LDA predicts that Se-site Bi (BiSe) (site 2 of 4) in Zn7S3Se4 (R3m) (1 out of 12) (remark: doubtful: the moment doesn't fit the electron count, so bands are partly filled on this k-mesh) has a net spin moment of the cell of 0.554 μB and a largest spin moment on one atom of 0.103 μB.
DD-RSH-CAM predicts that In7GaTe2Se6 (P3m1) has a calculated widest gap near the Fermi level of 1.235 eV and a calculated gap between filled and empty levels of 1.235 eV.